Computed values

compound, symmetry, case, theory, remark, result
IGZO, "P2/m, #10", "S on the O site (SO), Ga and Zn ordered in rows, charge +1, spin 1/2, on the O site with 2 Ga and 2 Zn at a mean 2.03 Å, about Cs symmetry, nucleus: O with 2 Ga at 1.89 Å and 1 Zn at 2.02 Å, 2.92 Å from the atom with the most spin", DFT-HSE06, this charge is never the stable one, integrated p spin density inside the atomic PAW sphere 0.032 electrons
"SiO₂(101) (α-cristobalite, single SiOH: 4.9 nm⁻²)", -, "surface O atom (bonded to H and Si, and to Hf of the adsorbate; level with the adsorbate-free surface's top heavy atom) beside the adsorbed product of the step O-Hf(NEt2)3* → O-HfH(NEt2)2* + EtN=CHMe (earlier: Hf(NEt2)4 binds at O-H and loses NEt2 as HNEt2), at a coverage of 0.61/nm²", PBEsol ΔSCF on r²SCAN+rVV10 geometries, "its lab check passed, but had no case like this; the product may have lower forms", "O 1s core ionization energy (relative to the vacuum level of the surface with no adsorbate, calibrated using one experimental peak) 538.74 eV; O 1s relative binding energy (substrate line set to zero) 0.80 eV"
unsupported 8-cation-layer (100) slab cleaved from ferroelectric o-HfO₂ (Pca21), -, "polar axis ∥ c, double-sided H₂O adsorption at 2 per 25 Å² per face", LDA on r²SCAN+rVV10 geometries, not checked against measurements, "E − E_ref (ref.: bulk monoclinic P21/c with isolated H₂O at 0 K) -45.9 meV per cation; bulk energy difference ΔE, parent phase minus monoclinic (P21/c) phase 48.6 meV per cation"
bare Ru(0001) slab, -, "S atom (bonded to 3 Ru of the surface) of adsorbed atomic S, at a coverage of 0.99/nm²", r²SCAN+rVV10, -, sulfur–ruthenium bond distance to the surface 2.30 Å; height h above the top non-H atom of the adsorbate-free slab 1.7 Å